Simulation summary

ωB97M-V//PBE0-D3(BJ) predicts that the gas-phase reaction Mo(CO)5(py) → Mo(CO)5 + pyridine (py: pyridine) (remark: this method missed its lab check) has a bond strength as the dissociation enthalpy at T = 298 K of 131.7 kJ/mol, a reaction Gibbs energy, ΔrG, at T = 298 K and p = 1 bar of 82 kJ/mol, a reaction Gibbs energy, ΔrG, at T = 500 K and p = 1 bar of 45 kJ/mol and a reaction Gibbs energy, ΔrG, at T = 700 K and p = 1 bar of 8 kJ/mol. r²SCAN-D4//PBE0-D3(BJ) predicts that the gas-phase reaction RhCp(C2H4)2 → RhCp(C2H4) + C2H4 (remark: not checked against measurements) has a bond strength as the dissociation enthalpy at T = 298 K of 180.8 kJ/mol. PBE0-D3(BJ) predicts that the gas-phase reaction YCp3(OH2) → YCp3 + H2O (remark: not checked against measurements) has a bond strength as the dissociation enthalpy at T = 298 K of 47.1 kJ/mol and a reaction entropy at 298 K and 1 bar of 118 J/(mol K). PBE0-D3(BJ) gives the gas-phase reaction Li(guan) → Li + guan (guan: N,N'-diisopropyl-2-dimethylamidoguanidinato) (remark: not checked against measurements) a bond strength as the dissociation enthalpy at T = 298 K of 344.7 kJ/mol and a reaction entropy at 298 K and 1 bar of 133 J/(mol K). PBE0-D3(BJ) predicts that the gas-phase reaction Fe(C6H6)(cod) → Fe(cod) + C6H6 (cod: 1,5-cyclooctadiene) (remark: not checked against measurements; a ground state's spin is unsure) has a bond strength as the dissociation enthalpy at T = 298 K of 144.7 kJ/mol and a reaction entropy at 298 K and 1 bar of 202 J/(mol K). PBE0-D3(BJ) predicts that the gas-phase reaction SbH2(OiPr) → SbH2 + OiPr (remark: not checked against measurements) has a bond strength as the dissociation enthalpy at T = 298 K of 258.9 kJ/mol and a reaction entropy at 298 K and 1 bar of 164 J/(mol K). PBE0-D3(BJ) gives the gas-phase reaction InEt2 → InEt + Et (remark: not checked against measurements) a bond strength as the dissociation enthalpy at T = 298 K of 93.9 kJ/mol and a reaction entropy at 298 K and 1 bar of 165 J/(mol K). ωB97M-V//PBE0-D3(BJ) gives the gas-phase reaction Al(nacnac)3 → Al(nacnac)2 + nacnac (nacnac: N,N'-dimethyl-2,4-pentanediiminato) (remark: not checked against measurements; the program warned about an electronic state) a bond strength as the dissociation enthalpy at T = 298 K of 362.5 kJ/mol, a reaction Gibbs energy, ΔrG, at T = 298 K and p = 1 bar of 279 kJ/mol, a reaction Gibbs energy, ΔrG, at T = 500 K and p = 1 bar of 225 kJ/mol and a reaction Gibbs energy, ΔrG, at T = 700 K and p = 1 bar of 173 kJ/mol. ωB97M(2)//PBE0-D3(BJ) predicts that the gas-phase reaction Sr(nacnac)2 → Sr(nacnac) + nacnac (nacnac: N,N'-dimethyl-2,4-pentanediiminato) (remark: not checked against measurements) has a bond strength as the dissociation enthalpy at T = 298 K of 385.0 kJ/mol. r²SCAN-D4//PBE0-D3(BJ) gives the gas-phase reaction Ga(OAc) → Ga + OAc (remark: not checked against measurements) a bond strength as the dissociation enthalpy at T = 298 K of 428.3 kJ/mol. r²SCAN-D4//PBE0-D3(BJ) predicts that the gas-phase reaction AlF2Cl → AlFCl + F (remark: not checked against measurements) has a bond strength as the dissociation enthalpy at T = 298 K of 628.2 kJ/mol. ωB97M-V//PBE0-D3(BJ) gives the gas-phase reaction WH5 → WH4 + H (remark: not checked against measurements) a bond strength as the dissociation enthalpy at T = 298 K of 223.4 kJ/mol, a reaction Gibbs energy, ΔrG, at T = 298 K and p = 1 bar of 196 kJ/mol, a reaction Gibbs energy, ΔrG, at T = 500 K and p = 1 bar of 176 kJ/mol and a reaction Gibbs energy, ΔrG, at T = 700 K and p = 1 bar of 155 kJ/mol. ωB97M-V//PBE0-D3(BJ) predicts that the gas-phase reaction IrCl(cod) → IrCl + cod (cod: 1,5-cyclooctadiene) (remark: not checked against measurements; unsure, as CCSD(T) disagrees; spin-orbit coupling is treated only roughly) has a bond strength as the dissociation enthalpy at T = 298 K of 396.5 kJ/mol, a reaction Gibbs energy, ΔrG, at T = 298 K and p = 1 bar of 340 kJ/mol, a reaction Gibbs energy, ΔrG, at T = 500 K and p = 1 bar of 300 kJ/mol and a reaction Gibbs energy, ΔrG, at T = 700 K and p = 1 bar of 262 kJ/mol. PBE0-D3(BJ) predicts that the gas-phase reaction AlCl(OiPr)2 → Al(OiPr)2 + Cl (remark: not checked against measurements) has a bond strength as the dissociation enthalpy at T = 298 K of 487.0 kJ/mol and a reaction entropy at 298 K and 1 bar of 145 J/(mol K). CCSD(T)//PBE0-D3(BJ) gives the gas-phase reaction Hf(NMe2)3(OtBu) → Hf(NMe2)3 + OtBu (remark: not checked against measurements) a bond strength as the dissociation enthalpy at T = 298 K of 529.0 kJ/mol. ωB97M-V//PBE0-D3(BJ) predicts that the gas-phase reaction GaCl(OH)2 → GaCl(OH) + OH (remark: not checked against measurements) has a bond strength as the dissociation enthalpy at T = 298 K of 415.1 kJ/mol, a reaction Gibbs energy, ΔrG, at T = 298 K and p = 1 bar of 367 kJ/mol, a reaction Gibbs energy, ΔrG, at T = 500 K and p = 1 bar of 334 kJ/mol and a reaction Gibbs energy, ΔrG, at T = 700 K and p = 1 bar of 301 kJ/mol.